First-principles data

Crystal & Symmetry & Case & experimental value & Theory & Calculated band gap E$_{g}$ [eV] \\
\hline
orthorhombic La$_{2}$O$_{3}$ & Pnma & - & La2O3 (hexagonal, P-3m1): band gap 5.8 eV & HSE06 hybrid DFT & 3.86 \\
orthorhombic TaRuAgCu & Pmmm & - & - & r2SCAN meta-GGA & 0.00 \\
triclinic Si$_{4}$S$_{7}$O & P1 & - & - & DFT (PBEsol) & 2.33 \\
monoclinic ordered In$_{0.5}$Al$_{0.5}$Cl$_{3}$ & C2 & -0.5% biaxial strain parallel to (001) & - & HSE06+D3 & 5.35 \\
orthorhombic Zr$_{3}$Mn$_{3}$Co$_{3}$Si$_{2}$Ge & Imm2 & - & - & r2SCAN+rVV10 & 0.46 \\
monoclinic Li$_{2}$BiSbO$_{4}$ & P2/m & - & - & TASK & 1.36 \\
trigonal RbMgInBr$_{6}$ & P312 & using the RbCdInBr$_{6}$ cell parameters & - & DFT (PBEsol) & 2.77 \\
Mg2PtCu & Cmmm & on the lattice of Mg2PtPd & - & HSE06 hybrid DFT & 0.00 \\
monoclinic GaAlS$_{2}$Se & Cm & uniaxial strain ε = +2.4% along [010] & - & HSE06 hybrid DFT & 2.94 \\
Sc2PO & R-3m & - & - & HSE06 hybrid DFT & 0.00 \\
Sb2ScAlO6 & R3m & +0.75% shear strain between [1-100] and [0001] & - & revPBE0 & 5.17 \\
orthorhombic TaRhPdAg & Pmmm & - & - & DFT (PBEsol) & 0.00 \\
In3GaTeSe2S & Pm & - & - & HSE06 hybrid DFT & 1.59 \\
rock salt CaO & Fm$\bar{3}$m & under biaxial strain of +2% in the (110) plane, other dimensions fixed & unstrained CaO (Fm-3m): band gap 7.0 eV & BLYP+D3 & 3.68 \\
orthorhombic Ca$_{2}$GaSi & Amm2 & - & - & SCAN & 0.00 \\
rock-salt BaO & Fm-3m & at 2 GPa & BaO (Fm-3m) at ambient pressure: band gap 3.8 eV & PBEsol+D3(BJ) & 1.76 \\
tetragonal Ti$_{2}$Cd & I4/mmm & - & - & WC & 0.00 \\
orthorhombic In$_{2}$Al$_{2}$P$_{3}$As & Pmm2 & - & - & Hartree-Fock & 7.12 \\
MoN & P63/mmc & +1.5% uniaxial strain along [0001] & unstrained MoN (phase not stated): band gap 0 eV (a metal, no gap) & HSE12 & 0.00 \\
PbZn4Se3Te2 & R3m & - & - & HSE06 hybrid DFT & 0.33 \\
rhombohedral Bi$_{2}$S$_{2}$Se & R$\bar{3}$m & - & - & r2SCAN+D3(BJ) & 1.09 \\
pirquitasite (Ag$_{2}$ZnSnS$_{4}$) & I$\bar{4}$ & under 2 GPa pressure & - & TASK & 1.69 \\
tetragonal CaMg$_{2}$Ga$_{4}$ & I4/mmm & - & - & BEEF-vdW & 0.00 \\
rhombohedral SnHg$_{4}$Se$_{2}$Te$_{3}$ & R3m & using the SnPb$_{4}$Se$_{2}$Te$_{3}$ cell parameters & - & r2SCAN meta-GGA & 0.00 \\